First-principles data

According to rev-vdW-DF2, Ru(cymene)(chd) adsorbed on Ru(10-15) precovered with 5.9 O per nm² (1.69 nm² cell, chd: 1,3-cyclohexadiene, cymene: p-cymene) (remark: this method missed its lab check on clean surfaces; the layer rearranges into a higher form than its reference, and a lower one may exist; an adsorbed state may be short-lived; it may split as it lands; the search may have missed a lower arrangement of the layer) has an adsorption energy (negative if bound) of -2.77 eV and a change in adsorption energy from the clean surface (positive if weaker) of 2.89 eV. According to vdW-DF2, HF adsorbate on the clean (111) surface of silver (molecular adsorption, coverage 0.87 nm⁻²) (remark: the same calculation in r2SCAN+rVV10 missed its lab check) has an adsorption energy (negative if bound) of -0.14 eV. According to HSE06-D3//r2SCAN+rVV10, AlMe2Cl adsorbed on GaN(10-10), with one F on each top Ga and one H on each top N (molecular adsorption, coverage 1.01 nm⁻²) (remark: not checked against measurements; counts from the monomer, though the vapour can be largely dimers; at best metastable, as a reacted form is lower in r2SCAN+rVV10) has an adsorption energy (negative if bound) of -1.43 eV. According to r2SCAN+rVV10//rev-vdW-DF2, Rh(MeCp)(chd) adsorbed on Rh(211) (chd: 1,3-cyclohexadiene) (remark: the same calculation in rev-vdW-DF2 missed its lab check; the slab's lower magnetic state isn't used) has an adsorption energy (negative if bound) of -3.70 eV and a formation energy (against Rh(s), CH4(g) and H2(g)) of 10.98 eV. According to rev-vdW-DF2, Al(CH3)2Cl adsorbed on (110)-oriented, Al/Ni-terminated NiAl after predeposition of 12.8 Al atoms per nm² (supercell area of 0.94 nm²) (remark: this method missed its lab check on clean surfaces) has an adsorption energy (negative if bound) of -1.20 eV and a change in adsorption energy from the clean surface (positive if weaker) of -0.04 eV. At the rev-vdW-DF2 level, NH3 on MeCp-covered Ir(111) (MeCp coverage 1.2 nm⁻²) (supercell area of 1.61 nm²) (remark: this method missed its lab check on clean surfaces) shows an adsorption energy (negative if bound) of -1.08 eV. According to HSE06-D3//r2SCAN+rVV10, SiH3(NMe2) adsorbed on β-Si3N4(0001) with 6.0 OH and 6.0 NH per nm² (molecular adsorption, coverage 0.67 nm⁻²) (remark: not checked against measurements; the surface is metastable, as it has a lower form) has an adsorption energy (negative if bound) of -0.74 eV. According to optB88-vdW//rev-vdW-DF2, H2 adsorbed on Mo(110) with an F precoverage of 10.7 nm⁻² (supercell area of 1.12 nm²) (remark: the same calculation in rev-vdW-DF2 missed its lab check on clean surfaces; an adsorbed state may be short-lived; the layer has a lower arrangement that the search missed) has an adsorption energy (negative if bound) of -0.23 eV. According to r2SCAN+rVV10//rev-vdW-DF2, RhF6 adsorbed on Al/Rh-terminated RhAl(110) (remark: the same calculation in rev-vdW-DF2 missed its lab check; some starts fell apart, so it may be short-lived) has an adsorption energy (negative if bound) of -6.00 eV and a formation energy (against Rh(s), HF(g) and H2(g)) of 1.31 eV. According to RPBE-D3//r2SCAN+rVV10, MgCp2 adsorbed on amorphous SiO2 with 4.1 OH per nm² (molecular adsorption, coverage 0.69 nm⁻²) (remark: the same calculation in r2SCAN+rVV10 missed its lab check; partly dissociated, with a bond stretched by over 18%; one small patch, and a learned potential made the glass; the surface is metastable, as it has a lower form) has an adsorption energy (negative if bound) of -0.91 eV. According to r2SCAN+rVV10//rev-vdW-DF2, adsorbed Al(CH3)I2 on Al-terminated Al3Ta(110) (remark: the same calculation in rev-vdW-DF2 missed its lab check) has an adsorption energy (negative if bound) of -2.31 eV and a formation energy (against Al(s), CH4(g), HI(g) and H2(g)) of -3.63 eV. At the r2SCAN+rVV10//rev-vdW-DF2 level, SiF2I2 on Si-terminated hexagonal MoSi2(10-11) (remark: the same calculation in rev-vdW-DF2 missed its lab check) shows an adsorption energy (negative if bound) of -0.57 eV and a formation energy (against HF(g), SiH4(g), HI(g) and H2(g)) of -4.55 eV. According to rev-vdW-DF2//r2SCAN+rVV10, NH3 adsorbed on hydroxylated monoclinic ZrO2(-111), with 2.3 terminal OH, 2.3 bridging OH and 2.3 H2O per nm² (coverage 0.75 per nm², intact) (remark: not checked against measurements) has an adsorption energy (negative if bound) of -1.03 eV. At the RPBE-D3//r2SCAN+rVV10 level, SF4 on am-Al2O3 with a surface OH concentration of 7.2×10¹⁴ cm⁻² (molecular adsorption, coverage 0.90 nm⁻²) (remark: not checked against measurements; partly dissociated, with a bond stretched by over 18%; one small patch, and a learned potential made the glass; the surface is metastable, as it has a lower form; at best metastable, as a reacted form is lower in r2SCAN+rVV10) shows an adsorption energy (negative if bound) of -0.71 eV. At the HSE06-D3//r2SCAN+rVV10 level, Pt(MeCp)Me3 adsorbed on bare amorphous InGaZnO4 (molecular adsorption, coverage 0.86 nm⁻²) (remark: not checked against measurements; one small patch, and a learned potential made the glass) shows an adsorption energy (negative if bound) of -1.53 eV. According to RPBE-D3//r2SCAN+rVV10, EtSH adsorbed on chlorinated monoclinic HfO2(-111), with 2.3 terminal Cl and 6.9 bridging Cl per nm² (molecular adsorption, coverage 0.76 nm⁻²) (remark: not checked against measurements) has an adsorption energy (negative if bound) of -0.40 eV. According to ωB97M-V//r2SCAN+rVV10, N2O adsorbed on bare anatase TiO2(101) (coverage 0.86 per nm², intact) has an adsorption energy (negative if bound) of -0.48 eV. According to rev-vdW-DF2, CO2 adsorbate on the clean (110) surface of tungsten (molecular adsorption, coverage 0.88 nm⁻²) (remark: the same calculation in r2SCAN+rVV10 missed its lab check; at best metastable, as a reacted form is lower in r2SCAN+rVV10) has an adsorption energy (negative if bound) of -1.62 eV. At the r2SCAN+rVV10 level, Si(OEt)4 adsorbed on bare Pt(111) (molecular adsorption, coverage 0.94 nm⁻²) (remark: this method missed its lab check) shows an adsorption energy (negative if bound) of -1.59 eV. At the rev-vdW-DF2//r2SCAN+rVV10 level, CoCp2 adsorbed on Si(100)-(2×1), with one H on each dimer atom (coverage 0.85 per nm², intact) (remark: not checked against measurements; the gap nearly closes, so it's sensitive to the cell and method) shows an adsorption energy (negative if bound) of -0.55 eV. At the ωB97M-V//r2SCAN+rVV10 level, EtSH/MgO(100) (clean surface) (molecular adsorption, coverage 0.71 nm⁻²) (remark: not checked against measurements) shows an adsorption energy (negative if bound) of -0.48 eV. According to RPA@PBEsol//r2SCAN+rVV10, HfCl4 adsorbed on hydroxylated bixbyite Y2O3(111), with 3.1 bridging OH per nm² (coverage 0.52 per nm², intact) (remark: not checked against measurements; at best metastable, as a reacted form is lower in r2SCAN+rVV10; a bond of the surface opens) has an adsorption energy (negative if bound) of -3.37 eV. At the optB88-vdW//rev-vdW-DF2 level, ScCp3 adsorbed on Sc/Si-terminated ScSi(010) (axes c < a < b) (remark: the same calculation in rev-vdW-DF2 missed its lab check) shows an adsorption energy (negative if bound) of -1.71 eV and a formation energy (against Sc(s), CH4(g) and H2(g)) of 12.79 eV. At the r2SCAN+rVV10 level, Hf(NEt2)4 adsorbed on 4H-SiC(0001), with one OH on each top Si atom (coverage 0.56 per nm², intact) (remark: not checked against measurements; an idealized termination) shows an adsorption energy (negative if bound) of -0.96 eV. According to RPA@PBEsol//r2SCAN+rVV10, NH3* on bixbyite In2O3(111) fluorinated with 3.4 bridging F per nm² (molecular adsorption, coverage 0.56 nm⁻²) (remark: not checked against measurements) has an adsorption energy (negative if bound) of -1.19 eV. At the r2SCAN+rVV10 level, MeCHO adsorbed on bare TiN(100) (molecular adsorption, coverage 0.86 nm⁻²) (remark: this method missed its lab check) shows an adsorption energy (negative if bound) of -1.44 eV. At the RPBE-D3//r2SCAN+rVV10 level, atomic H adsorbed on the clean GaAs(110) surface (at an adsorbate coverage of 0.74 per square nanometre) (remark: the same calculation in r2SCAN+rVV10 missed its lab check) shows an adsorption energy (negative if bound) of -1.57 eV and an adsorption energy (against half a free H2 molecule) of 0.71 eV. According to RPBE-D3//r2SCAN+rVV10, XeF2 on fluorinated wurtzite ZnO(10-10) with 11.9 F/nm² (molecular adsorption, coverage 0.75 nm⁻²) (remark: not checked against measurements; the surface is metastable, as it has a lower form; at best metastable, as a reacted form is lower in r2SCAN+rVV10) has an adsorption energy (negative if bound) of -0.37 eV. According to RPBE//rev-vdW-DF2, RuF5 adsorbed at the Ru/Si-terminated (110) face of CsCl-type RuSi (remark: the same calculation in rev-vdW-DF2 missed its lab check; some starts fell apart, so it may be short-lived) has an adsorption energy (negative if bound) of -3.16 eV and a formation energy (against Ru(s), HF(g) and H2(g)) of 1.00 eV. According to rev-vdW-DF2, trifluoroacetylacetone (enol) adsorbed on bare Co(0001) (molecular adsorption, coverage 1.19 nm⁻²) (remark: the same calculation in r2SCAN+rVV10 missed its lab check) has an adsorption energy (negative if bound) of -1.34 eV. According to RPBE-D3//r2SCAN+rVV10, CHF3 on mono-Cl-terminated Ge(100)-(2×1), both dimer atoms carrying one Cl each (molecular adsorption, coverage 0.78 nm⁻²) (remark: not checked against measurements) has an adsorption energy (negative if bound) of -0.13 eV. According to RPBE//rev-vdW-DF2, Al(C2H5)3 on the C2H5-modified RuAl(100) slab (aluminum termination, initial C2H5 surface density 4.7 per nm²) (supercell area of 1.07 nm²) (remark: the same calculation in rev-vdW-DF2 missed its lab check on clean surfaces) has an adsorption energy (negative if bound) of 0.52 eV.